Calculated properties

Mo(110)-(2×1)-O (θ = 1/2, 3-fold hollow sites), surface Mo atom (bonded to 2 O and 10 Mo, and to C of the adsorbate; 1.2 Å below the adsorbate-free surface's top heavy atom; one of 2 alike) beside reacted Mo(CO)6 (split into C5MoO5 (on Mo and O) and CO (on Mo)), adsorbate coverage of 0.89 per nm² by r2SCAN ΔSCF on r2SCAN+rVV10 geometries (remark: its lab check passed, but had no case like this; other products may be lower) → Mo 3d5/2 core-level binding energy relative to EF (calibrated against one experimental peak) 228.19 eV, Mo 3d5/2 core-level shift with respect to the substrate line 0.29 eV, Mo 3d5/2 initial-state shift vs. the substrate line 0.33 eV, final-state contribution to the Mo 3d5/2 core-level shift relative to the substrate peak -0.04 eV